First-principles data

- a-InGaZnO4 (cooling rate 270 K/ps), Zn atom (bonded to 4 O; 2.68 Å from the defect) at interstitial H (charge +1; as a hydroxyl; nearest metals Zn at 2.2 Å, Ga at 2.4 Å, Zn at 2.6 Å, Zn at 2.7 Å and In at 2.7 Å): LAK on r2SCAN geometries (remark: such values missed their lab check; a learned potential made the glass) electric quadrupole interaction constant C_Q(⁶⁷Zn) 23.4 MHz